First-principles data

formation of 2 OH* from H<sub>2</sub>O* and O* on the Ni(111) facet | harmonic transition-state theory on rev-vdW-DF2 (remark: this method missed its lab check on barriers; a lower minimum lies just before the saddle) | log10(k<sub>f</sub>/s⁻¹) at 200 °C, per site at unit coverages 8.7 | log10(k<sub>f</sub>/s⁻¹) at 300 °C, per site at unit coverages 9.2 | log10(k<sub>f</sub>/s⁻¹) at 400 °C, per site at unit coverages 9.6
wurtzite AlN with La on 4.17% of the cation sites, stress-free, one quasi-random Al46La2N48 cell, lowest unconstrained path found for polarization reversal in 48 formula units | r2SCAN+rVV10 | transition-state volume per cation 21.95 Å³ | axial ratio c/a of the saddle-point configuration 1.632 | calculated band gap (at the transition state) 3.76 eV
H atom transfer from adsorbed CH<sub>3</sub>C(CH<sub>2</sub>)CH<sub>3</sub> to the Si-terminated Mo<sub>3</sub>Si(110) surface, leaving CH<sub>3</sub>C(CH<sub>2</sub>)CH<sub>2</sub>* | rev-vdW-DF2 | C-H separation at the saddle point for the dissociating bond 1.67 Å | modulus of the imaginary harmonic frequency of the transition structure on a rigid slab 507 cm⁻¹ | q<sub>Bader</sub>(ads) at the TS -0.53 e | ZPVE correction to the forward barrier height -0.19 eV
cerium-doped HfO<sub>2</sub> in the polar Pca2_1 phase, Ce on 6.25% of cation sites, (001) film, equibiaxial strain -1%, one SQS realization, cell contents Hf<sub>30</sub>Ce<sub>2</sub>O<sub>64</sub> | r2SCAN+rVV10 | volume per cation site 33.16 Å³ | average polar anion displacement relative to the fluorite structure 0.286 Å | mean in-plane stress (tensile positive) -4.9 GPa
H2S adsorbed on fluorinated bixbyite Y2O3(111), with 9.3 F per nm², coverage 0.52 per nm², intact | r2SCAN+rVV10 (remark: one of several forms of this termination; at best metastable, as a reacted form is lower in r2SCAN+rVV10) | net atoms-in-molecules (Bader) charge on the adsorbate 0.06 e | adsorption-induced change in vacuum level, ΔE<sub>vac</sub> -0.21 eV
wz-AlN:Li,V with 4.17% Li and 4.17% V as percentages of all cation sites, stress-free, Al<sub>44</sub>Li<sub>2</sub>V<sub>2</sub>N<sub>48</sub> SQS supercell, one configuration, monodomain | HSE06 (remark: the same calculation in r2SCAN+rVV10 missed its lab check) | piezoelectric tensor component d<sub>33</sub> 6.4 pm/V | piezoelectric tensor component d<sub>31</sub> -2.4 pm/V | piezoelectric tensor component d<sub>15</sub> -2.3 pm/V | clamped-film piezoelectric coefficient d33,f along c 4.79 pm/V
amorphous InGaZnO4, In atom (bonded to 6 O; 3.91 Å from the defect) (the lower in coupling of 2 such) at an O vacancy holding one H (charge -1; as H on metal; the missing O was bonded to 2 In and 2 Zn; nearest metals In at 2.0 Å, Zn at 2.0 Å, In at 2.5 Å, Zn at 2.8 Å and Ga at 3.6 Å) | HSE06 on r2SCAN geometries (remark: such values missed their lab check, which had only other elements; a learned potential made the glass; it may ionize in a larger cell; metals trap two of the electrons, and in HSE06 such forms are almost never as stable as charge +1; the sign means little, as η is near 1) | nuclear quadrupole interaction constant C_Q(¹¹⁵In) 113 MHz
P on the Cu site at the (101)[010] symmetric tilt grain boundary in θ-CuAl<sub>2</sub>, most favorable segregation site, 1 solute per 0.92 nm² | r²SCAN (remark: a lower structure of the clean boundary exists) | shortest P-Al distance from the solute 2.33 Å | shortest P-Cu distance from the solute 2.63 Å | Bader charge of solute P -2.34 e | site volume of the P solute from Voronoi tessellation 15.3 Å³
one W atom on free-standing pristine monolayer 1T-TiS2 | HSE06+rVV10 on r2SCAN+rVV10 geometries (remark: not checked against measurements; a trap on the path costs more to leave; assumes that the spin changes freely) | through-plane migration barrier across the sheet from the landing site 0.72 eV
stack of HfO2/SiO2 on Si0.5Ge0.5(001) strained to Si, interface 1, the upper (001) face of Si0.5Ge0.5 against SiO2 | TASK (remark: one small model of the interface; the alloy is an ordered stand-in; the same calculation in HSE06 missed its lab check) | ΔE<sub>V</sub> = E<sub>V</sub>(Si<sub>0.5</sub>Ge<sub>0.5</sub>) − E<sub>V</sub>(a-SiO<sub>2</sub>) 4.25 eV | ΔE<sub>C</sub> = E<sub>C</sub>(a-SiO<sub>2</sub>) − E<sub>C</sub>(Si<sub>0.5</sub>Ge<sub>0.5</sub>) 3.52 eV
gas-phase reaction WCp2H2 + NH3 → WCpH2(NH2) + CpH | CCSD(T)//PBE0-D3(BJ) (remark: not checked against measurements) | enthalpy of reaction at 298 K 205.0 kJ mol⁻¹
cobalt metal [Fm-3m], unsupported (111) film with a thickness of 1 nm, made, 5 atomic layers thick, [10-1] transport direction, T = 300 K | RPBE on rescaled PBEsol geometries (remark: not checked against measurements; a lower magnetic state may have been missed) | Sharvin conductance per unit width 16.9 G₀/nm | ballistic conductance per unit area 1.28 ×10¹⁵ S/m² | Sharvin conductance per unit area relative to the bulk value 0.802 | relative conductivity σ/σ<sub>bulk</sub> (constant-τ approximation, same τ for both) 0.804 | majority-spin fraction of the ballistic conductance 42 %
clean W(110), reaction Hf(NEtMe)4 → C12H31HfN4* + H* (by C-H scission; Hf(NEtMe)4 = tetrakis(ethylmethylamido)hafnium) at a full inhibitor layer of butanethiol (bound by BuSH → C4H9* + S* + ½ H2; 2.7 per nm²), less one molecule per cell,, 1.48 nm² supercell | r2SCAN+rVV10 (remark: not checked against measurements; a product has no bond to the surface, and might desorb) | reaction energy from the separated reactants to the adsorbed products -0.91 eV
AlBr<sub>2</sub>Cl adsorbed on the Al-terminated (110) surface of γ-TiAl | r2SCAN+rVV10//rev-vdW-DF2 (remark: the same calculation in rev-vdW-DF2 missed its lab check; the slab's lower magnetic state isn't used) | adsorption energy ΔE<sub>ads</sub> (exothermic negative) -2.21 eV | formation energy relative to Al(s), HBr(g), HCl(g) and H<sub>2</sub>(g) -5.33 eV
amorphous HfO<sub>2</sub> with 6.7 OH/nm², tricarbonyl(trimethylenemethane)ruthenium adsorbed on a full inhibitor layer of 3-hexyne (bound by hexyne + H* → C6H11*; 2.5 per nm²), 1.19 nm² supercell | r2SCAN+rVV10 (remark: one patch of a glass that a learned potential made) | shortest adsorbate–surface O–H distance (O of the adsorbate, H of the surface) 2.00 Å | h(Ru) of the precursor above the uppermost heavy atom of the unperturbed layer 1.4 Å | net molecular charge in the adsorbed state (Bader partitioning) -0.01 e
amorphous MoO3 with 4.1 OH per nm² (a model of molybdenum's native oxide) versus amorphous SiO2 with 4.1 OH per nm², initial uptake of HfCl4 with no inhibitor, precursor at 10 Pa | transition-state theory on HSE06-D3(BJ)//r2SCAN+rVV10 (no better than guessing on published processes) (remark: r2SCAN+rVV10 missed its lab check on sticking probabilities; first steps on ideal surfaces, not a film's selectivity; one patch of a glass that a learned potential made; the slab has a lower form; this approach missed its lab check on selectivity) | log10 of the uptake rate on oxidised Mo over that on SiO<sub>2</sub> at 150 °C -0.2 | log10 of the uptake rate on oxidised Mo over that on SiO<sub>2</sub> at 250 °C -0.4 | log10 of the uptake rate on oxidised Mo over that on SiO<sub>2</sub> at 350 °C -0.7